Simulation summary

a bilayer of boron phosphide on WSSe (S-W-Se from the bottom) with its upper layer shifted 5/12 of the cell's long diagonal from AbA Ac stacking, sites lettered from the bottom, anions in capitals, strained to a common lattice, AbA Ba is at 1/3 / r²SCAN+rVV10 (remark: not checked against measurements) / energy relative to AbA Ba stacking 0.48 meV per unit cell / interlayer spacing between the facing atomic planes 3.649 Å / electrostatic potential step (vacuum above minus below) 772.4 mV